rutile TiO2 [P42/mnm], Mn on Ti's site, charge +1, spin 2, about C1 symmetry, nucleus: Ti with 6 O at 1.81 to 2.19 Å, 3.82 Å from the atom with the most spin, mean of 2 alike by r2SCAN on HSE06 geometries (remark: hardly checked against measurements for such a metal; a lower, rearranged state exists; in a test radical the isotropic part was over 25% off the all-electron value) → isotropic ⁴⁷Ti hyperfine coupling a 0.77 MHz, axial ⁴⁷Ti hyperfine coupling b (A∥ = a + 2b) 0.03 MHz
ZnF2(110), ligand transfer F* + Si(CH3)3(NMe2) → NMe2* + SiF(CH3)3, which hands NMe2 to a top Zn atom (originally bonded to 5 F), 1.65 nm² cell by r2SCAN+rVV10 (remark: this method missed its lab check on barriers; a lower path may exist) → activation barrier (from the adsorbed state) 1.44 eV, transition-state energy (relative to the separated reactants) -0.26 eV, reverse barrier (from the adsorbed products) 0.30 eV, overall barrier (largest rise from any state to a later one, desorption included) 1.74 eV
diffusion of Ar along the coincidence interface between Rh(111) and Ti-terminated TiN(111), surface cell ratio 16:13, misorientation 13.9°, ε1 = -0.4% and ε2 = -0.4% in TiN by r2SCAN (remark: this method missed its lab check; an idealized interface) → migration barrier of the pair of substitutional Ar and a vacancy on Rh sites (along [-101]) 2.26 eV, migration barrier of the pair of substitutional Ar and a vacancy on Rh sites (along [1-21]) 2.26 eV
molybdenum interstitial in amorphous Ta$_3$N$_5$, charge +5, Fermi level at the gap centre, ⟨lowest-energy site⟩ averaged over the simulation cells by HSE06 on r2SCAN geometries (remark: not checked against measurements; a learned potential made the glass) → solution energy (against a free Mo atom) -8.46 eV
indium gallium oxide (amorphous, 1 In per 2 Ga), In atom (bonded to 6 O; to 5 O without the defect; 2.96 Å from the defect) at interstitial H (charge -1; as a hydroxyl; nearest metals Ga at 2.3 Å, Ga at 2.5 Å, Ga at 2.5 Å, Ga at 2.6 Å and In at 3.0 Å) by LAK on r2SCAN geometries (remark: such values missed their lab check, which had only other elements; a learned potential made the glass; metals trap two of the electrons, and in HSE06 such forms are almost never as stable as charge +1; includes a lasting rearrangement of the glass) → quadrupole coupling C_Q of ¹¹⁵In -308 MHz
adsorbed Ni3 cluster on an α-cristobalite SiO$_2$(101) slab with areal densities of 2.4 nm⁻² for OSi(CH3)3 and 2.4 nm⁻² for OH, no chemical reaction with the support by PBEsol (remark: the same calculation in r2SCAN+rVV10 missed its lab check; an atom lies within the surface; may include a change of the surface itself; rests on an intact structure that is metastable against reacting with the surface) → energy of the heaped or upright form less the flat-lying form 0.13 eV
amorphous Y2Si2O7, one Ne atom, at one cell's bottleneck, in a ring of 3 Y, 2 Si and 5 O atoms, centred 1.42 Å from the nearest atom of the undisturbed glass, closest contact Ne to O 2.32 Å by r2SCAN on r2SCAN+rVV10 geometries (remark: not checked against measurements; a learned potential made the glass; bonds of the glass change) → barrier to permeation (highest point of the easiest path through the glass, relative to the free gas) 1.45 eV, barrier to diffusion (highest point of the easiest path through the glass, relative to the lowest site) 1.34 eV
aqueous cleavage of the Si-N bond of Si(OSi(OH)3)(OH)2-NHSiH3 (a cluster model of nitride with silica on it) by HF with H3PO4, extra explicit H2O: 3, etchant: 1 mol/L, preassociated, mechanism: associative by LC-ωPBE-D3(BJ)/SMD//B3LYP-D4 (remark: this method missed its lab check; the change with temperature is unreliable; ωB97M-V's Si-N barriers are far below those from measured etch rates) → log10 of the Eyring rate per bond in s⁻¹ (80 °C, 1 mol/L of preassociated etchant) 7.4, log10 of the Eyring rate per bond in s⁻¹ (160 °C, 1 mol/L of preassociated etchant) 6.1